N vacancy near the interface, SiO2 on Si3N4, 3.1 Å into the amorphous Si3N4 from interface 1, at a site bonded to 3 Si
functional: HSE06
remark: one site in one model; this method missed its lab check
optical (vertical) transition level ε_opt(+1→0) with respect to the valence band maximum of amorphous Si3N4: 3.57 eV
relaxation energy after the vertical transition from charge +1 to 0: 1.67 eV
optical (vertical) transition level ε_opt(0→+1) with respect to the valence band maximum of amorphous Si3N4: 0.47 eV
relaxation energy after the vertical transition from charge 0 to +1: 1.42 eV
mass-weighted distortion ΔQ (+1/0): 3.3 amu^½ Å